Formula, Case, Theory, Remark, Result
S_Rh in Rh(110) (site depth 5.2 Å), -, r2SCAN+rVV10 on rescaled rev-vdW-DF2 geometries, the same calculation in rev-vdW-DF2 missed its lab check on pure metals, "substitution energy (S taken from gaseous H2S minus H2, Rh returned to solid Rh) 0.93 eV"
substitutional Ge at the Ru site 2.2 Å below the Ru/Si-terminated (110) surface of CsCl-type RuSi, -, rev-vdW-DF2, "this method missed its lab check on pure metals; metastable, as a structure with a displaced host atom lies lower", "substitution energy (Ge taken from solid Ge, Ru returned to solid Ru) 3.09 eV; segregation energy (from the like site 4.2 Å deep, negative if this site is favored) -0.92 eV"
single Cu_Si defect 0.5 Å beneath the Si-terminated t-MoSi2(112) surface, -, r2SCAN+rVV10 on rescaled rev-vdW-DF2 geometries, the same calculation in rev-vdW-DF2 missed its lab check on pure metals, "substitution energy (Cu taken from solid Cu, Si returned to solid Si) 0.49 eV; segregation energy (from the like site 4.4 Å deep, negative if this site is favored) -1.30 eV"
Ni in place of one Si atom 0.6 Å below the Ni-terminated δ-Ni2Si(100) surface, axes b < a < c, BEEF-vdW on rescaled rev-vdW-DF2 geometries, the same calculation in rev-vdW-DF2 missed its lab check on pure metals; the clean slab may be magnetic, "substitution energy (Ni taken from ferromagnetic solid Ni, Si returned to solid Si) 1.94 eV"
Ti_Co in FM Co(0001) (site depth 4.0 Å), -, r2SCAN+rVV10 on rescaled rev-vdW-DF2 geometries, the same calculation in rev-vdW-DF2 missed its lab check on pure metals, "substitution energy (Ti taken from solid Ti, Co returned to ferromagnetic solid Co) -0.26 eV"
Mn_Ir in Ir(111) (site depth 4.4 Å), -, RPBE on rescaled rev-vdW-DF2 geometries, the same calculation in rev-vdW-DF2 missed its lab check on pure metals, "substitution energy (Mn taken from a free Mn atom, Ir returned to solid Ir) -3.92 eV"
Ti in place of one Si atom 5.4 Å below the Sc-terminated ScSi(010) surface, axes c < a < b, r2SCAN+rVV10 on rescaled rev-vdW-DF2 geometries, "the same calculation in rev-vdW-DF2 missed its lab check on pure metals; run without spin, though it may be magnetic", "substitution energy (Ti taken from solid Ti, Si returned to solid Si) 3.32 eV"
"one Ta atom in Pd(100) (substitutional site, top surface layer)", -, r2SCAN+rVV10 on rescaled rev-vdW-DF2 geometries, the same calculation in rev-vdW-DF2 missed its lab check on pure metals, "substitution energy (Ta taken from solid Ta, Pd returned to solid Pd) -2.10 eV; segregation energy (from the like site 3.9 Å deep, negative if this site is favored) 1.13 eV"
one O atom replacing one Si atom 4.4 Å under the Si-terminated (111) face of TiSi2 in the C54 structure, "unit cell with a < b < c, O leaves the site during geometry optimization", rev-vdW-DF2, this method missed its lab check on pure metals; the clean surface is partly reconstructed, "substitution energy (O taken from gaseous H2O minus H2, Si returned to solid Si) 1.59 eV"
substitutional Ru at the Ti site 1.1 Å below the Si/Ti-terminated Ti5Si3(0001) surface, -, rev-vdW-DF2, this method missed its lab check on pure metals, "substitution energy (Ru taken from solid Ru, Ti returned to solid Ti) -0.16 eV; segregation energy (from the like site 3.8 Å deep, negative if this site is favored) -0.06 eV"
W_Mo in Mo(100) (site depth 1.4 Å), -, RPBE on rescaled rev-vdW-DF2 geometries, the same calculation in rev-vdW-DF2 missed its lab check on pure metals, "substitution energy (W taken from solid W, Mo returned to solid Mo) 0.03 eV; segregation energy (from the like site 4.6 Å deep, negative if this site is favored) 0.01 eV"
P_W in W(100) (site depth 1.5 Å), -, r2SCAN+rVV10 on rescaled rev-vdW-DF2 geometries, the same calculation in rev-vdW-DF2 missed its lab check on pure metals, "substitution energy (P taken from gaseous PH3 minus 3/2 H2, W returned to solid W) 0.43 eV; segregation energy (from the like site 4.6 Å deep, negative if this site is favored) -1.38 eV"